Simulation summary

[rMS-RPBEl] orthorhombic YScPdPt in No. 38: electronic DOS in a window of about ±0.2 eV centered on the Fermi energy = 0.660 states/eV per atom, average band velocity magnitude at EF = 4.370 10⁵ m/s
[r²SCAN] TiIrCu in Cmcm: lowest Γ-point phonon frequency excluding acoustic modes (imaginary reported as negative) = 54.08 cm^-1
[AM05] monoclinic Zr₆Al₃CN₂ in No. 12: enthalpy of formation = -1.06 eV/atom
[SevenNet-0 (machine-learned potential)] Ta3Ru4Al in Cmmm: Voigt–Reuss–Hill shear modulus = 39.51 GPa, aggregate Young's modulus Y (VRH) = 112.3 GPa, isotropic Poisson ratio (VRH) = 0.421, isotropic aggregate VP = 4.693 km/s, transverse sound velocity vt of the polycrystalline aggregate = 1.731 km/s, Debye temperature derived from elastic moduli = 235.5 K
[PET-OMat-S (machine-learned potential)] tetragonal GaBP₂ in No. 115, biaxial ε∥ = -1.2%, (110) plane: Tr(κL)/3 at 300 K = 75.90 W/(m K), 300 K lattice thermal conductivity (LTC) transverse to the c axis = 84.30 W/(m K), phonon thermal conductivity along the c-axis at 300 K = 59.11 W/(m K), Tr(κL)/3 at 300 K with zero isotopic mass variance = 82.94 W/(m K)
[r²SCAN] monoclinic Al₄B₂N₄AsP in No. 8: average electron effective mass = 0.32 m_0
[LDA] orthorhombic ScGaAlN₃ in No. 44: average electron effective mass = 0.48 m_0
[r²SCAN] monoclinic SnZrSi₂O₇ in No. 5 (remark: without LO-TO splitting): highest Γ-point phonon frequency = 1028 cm^-1
[r²SCAN] monoclinic Y₄InGa₃Se₂ in No. 6: atomic volume = 23.3 Å³/atom
[PBEsol] Rb4SSe in R-3m: atomic volume = 39.7 Å³/atom
[AM05] Zn5S3Te2 in R3m: calculated band gap = 0.25 eV
[PBEsol] cubic Au₃VTe₄ in No. 215: elastic stiffness constant C44 = 12.42 GPa, isotropic Poisson ratio (VRH) = 0.296, isotropic aggregate VP = 2.345 km/s, transverse sound velocity vt of the polycrystalline aggregate = 1.263 km/s, Debye temperature derived from elastic moduli = 135.6 K
[r²SCAN] tetragonal LuAu₂In₂ in No. 139: intraband plasma frequency ωp (isotropic average) = 6.067 eV, free-carrier plasma energy in the ab plane = 6.620 eV, ħω_p,c = 4.772 eV, orientationally averaged ρλ figure of merit = 12.63 10⁻¹⁶ Ω m², bulk resistivity × MFP, basal plane = 10.79 10⁻¹⁶ Ω m², ρ0λ along c = 19.19 10⁻¹⁶ Ω m²
[r²SCAN+rVV10] orthorhombic Cs₂Pd₂CoS₄ in No. 69: atomic volume = 25.4 Å³/atom
[r²SCAN] cubic Ru₄NiPd₃P₄ in No. 215: length of lattice vector a = 5.510 Å, density ρ = 8.994 g/cm³, ⟨dNN⟩ = 2.366 Å
[rSCAN] HfTi2Ir9 in P-3m1 (remark: doubtful: it includes the strain energy of another functional's geometry): enthalpy of formation = -0.81 eV/atom